Calculated properties

AgNi₂VS₄ (P4̄2m, no. 111)
functional: N12
net moment: 0.2 μB/atom

NiCo₂Sn₂ (Pmma, no. 51)
functional: r²SCAN
net moment: 0.2 μB/atom